Simulation summary

fluorine-on-oxygen substitutional defect in InGaZnO4 (amorphous, low density, 5.24 g/cm³), at an O site with original bond lengths of 1.86 and 1.89 Å (Zn–O) and 2.05 Å (In–O) | r2SCAN (remark: a learned potential made the glass; not checked against measurements; one site in one model; in a larger cell the conduction band may take its electrons; includes a lasting rearrangement of the glass) | (+/-) CTL below the CBM: -0.82 eV
Mo(110) (clean surface), reaction Mo(C6H6)2 → C12H11Mo* + H* (by C-H scission) at a full inhibitor layer of (dimethylamino)trimethylsilane (bound by SiMe3(NMe2) → SiC5H14N* + ½ H2; 2.0 per nm²), less one molecule per cell,, supercell area 1.54 nm², p_gas = 10 Pa | transition-state theory on optB88-vdW//r²SCAN+rVV10 (remark: not checked against measurements; a structure isn't fully relaxed; with estimated vibrations) | base-10 logarithm of the reactive sticking coefficient, 250 °C: 0.0
t-ZrO2 (110) slab in vacuum (P42/nmc, 6 cation layers), Miller indices referred to a 3.6 × 3.6 × 5.2 Å cell, 1 HCl adsorbed per 26 Å² surface cell on each side | r²SCAN+rVV10 (remark: not checked against measurements; the film left that phase as it relaxed, and what it became depends on the search) | mean metal–ligand bond distance ⟨d⟩ in metal layer 1 numbered from the surface and averaged over the two faces: 2.155 Å | mean metal–ligand bond distance ⟨d⟩ in metal layer 2 numbered from the surface and averaged over the two faces: 2.129 Å | mean metal–ligand bond distance ⟨d⟩ in metal layer 3 numbered from the surface and averaged over the two faces: 2.134 Å
bare Ru(0001), reaction [C5H14NSi]* + HfI4 → I* + [C5H14NSi]HfI3* at a full inhibitor layer of (dimethylamino)trimethylsilane (bound by SiMe3(NMe2) → SiC5H14N* + ½ H2; 1.9 per nm²), 1.57 nm² cell | r²SCAN+rVV10 (remark: not checked against measurements; an unconfirmed saddle) | transition-state energy relative to the separated reactants: -0.01 eV | activation barrier relative to the adsorbed state: 0.42 eV
the first transition state in the aqueous cleavage of the Hf-N bond of Hf(NH2)3-NHHf(NH2)3 (a cluster model of a nitrogen-rich nitride of Hf) by HF, 3 further explicit waters, etchant at 1 mol/L, a path on which the metal first binds the new group; at this point: Hf-F forms | B3LYP-D4/C-PCM | length of the Hf–N bond to the leaving group: 2.272 Å | imaginary frequency (absolute value): 80 cm^-1 | forming Hf–F bond distance: 3.320 Å | angle between the forming bond and the leaving-group bond: 91 °
beta-Si3N4 (0001) surface, 6.0 NH2/nm² + 6.0 NH/nm², reaction N-H* + SiI4 → N-SiI3* + HI (first ligand exchange), slab model with a 1.50 nm² lateral cell | RPBE//r²SCAN+rVV10 (remark: not checked against measurements) | reactant adsorption energy (negative if bound): 0.25 eV | energy of the separated products relative to the separated reactants: 0.57 eV | reaction energy excluding product desorption (separated reactants to adsorbed products): 0.78 eV | energy required to desorb the gaseous product: -0.21 eV
4H-silicon carbide, B at the C position neighboring F in an interstitial position, 4H polytype, charge 0, Cs symmetry, local vibrational mode: the highest of 2, shared by the defect's B and F | RPBE at r²SCAN's lattice (remark: may lie within the host's longitudinal optical band) | ν_harm: 983 cm^-1
elementary step SiFI2* → SiFI* + I* on Si-terminated MoSi2(10-11) (hexagonal phase) | r²SCAN+rVV10//rev-vdW-DF2 (remark: the same calculation in rev-vdW-DF2 missed its lab check; an adsorbate has partly split; the surface itself rearranges) | activation energy from the adsorbed reactant: 0.10 eV
layered hexagonal Al0.75Sc0.25N alloyed with Ga (8.33% of the cation sublattice), flat layers imposed, in-plane lattice fixed to that of wurtzite (0001) at +3% biaxial strain, one Al32Sc12Ga4N48 special quasirandom structure | LDA (remark: not checked against measurements) | a-axis length: 3.300 Å | c lattice parameter: 4.318 Å
(Al, Si)-codoped Pbcn HfO2 with 6.25% Al and 3.12% Si on the cation sublattice and 1.56% compensating vacancies on the O sublattice, zero pressure, one Hf29Al2SiO63 SQS | PBEsol (remark: not checked against measurements) | shortest edge length of the pseudo-cubic unit cell: 4.892 Å | median of the three pseudocubic lattice parameters: 5.128 Å | largest pseudocubic lattice parameter: 5.582 Å
ordered Hf0.5Zr0.5O2 (Pc, monoclinic), Al at the Zr position neighboring N at the O position, atomically ordered alloy, global-minimum geometry for each charge state q | r2SCAN (remark: not checked against measurements) | relaxation volume (charge state +3, electron reservoir at the VBM): 1.5 Å³ | relaxation volume (charge state +3, electron reservoir at the CBM): 7.7 Å³
amorphous Ga2O3, Ga atom (neighbours O at 1.86, 1.88 and 1.90 Å; H at 1.56 Å; nearest metal Ga at 2.90 Å; 1.56 Å from the defect) at an O vacancy holding two H (charge 0; as two H on metals; the missing O was bonded to 3 Ga; nearest metals Ga at 1.7 Å, Ga at 1.9 Å, Ga at 2.1 Å, Ga at 2.9 Å and Ga at 3.2 Å) | HSE06 on r²SCAN geometries (remark: such values missed their lab check; a learned potential made the glass) | gallium-71 quadrupolar coupling C_Q: 30.3 MHz | quadrupolar asymmetry parameter η_Q: 0.09
t-HfO2 (100) slab in vacuum (P42/nmc, 4 cation layers), indices based on a 3.6 × 3.6 × 5.2 Å unit cell, bare surfaces | one-shot HSE06 on r²SCAN+rVV10 orbitals and geometries (remark: not checked against measurements; the film left that phase as it relaxed, and what it became depends on the search) | slab energy in excess of the bulk crystal divided by the total area of both surfaces: 1.120 J/m^2 | excess energy over the monoclinic bulk crystal (space group P21/c): 797.9 meV per cation
In-Zn-O in the amorphous phase (In:Zn at. ratio 2:1), Zn atom (neighbours O at 1.89, 1.97, 1.99 and 2.12 Å; nearest metal In at 3.10 Å), no defects, quench #2 | HSE06 ΔSCF on r²SCAN geometries (remark: not checked against measurements; a learned potential made the glass) | Zn 2p XPS binding energy shift vs. the mean over Zn atoms in the defect-free film: -0.27 eV
initially clean amorphous Al2O3 after adsorption of 9.9 HCl/nm², periodic surface cell, 1.11 nm² in area | r²SCAN+rVV10 (remark: a rebuilt layer, which a real surface needn't reach; one patch of a glass that a learned potential made) | highest occupied state of the slab's upper half relative to the vacuum level: -8.31 eV | lowest unoccupied eigenvalue of the upper half of the slab, aligned to the vacuum level: -3.19 eV
rutile germanium dioxide (P42/mnm, tetragonal), F at the O position, defect charge of +1 | PBEsol | minimum principal value of the onsite force-constant tensor Φ_ii of the fluorine atom: 4.6 eV/Å² | middle eigenvalue of the on-site force-constant matrix of F: 8.0 eV/Å² | largest eigenvalue of the on-site force-constant matrix of F: 13.0 eV/Å²